Compound  Symmetry  System  Theory  Remark  Result
Ba2NdSbO6  R-3  -3.6% uniaxial strain along [0001]  PBEsol  doubtful: the cell may not be fully relaxed  E_strain 9.866 meV per atom; uniaxial stress σ (positive in tension) -5.557 GPa
GaIn6Te6Se  R3m  (0001)-plane biaxial strain: -1%  PET-MAD-S 1.6 (machine-learned potential)  -  E_strain 1.160 meV per atom; average in-plane stress (tensile positive) -0.651 GPa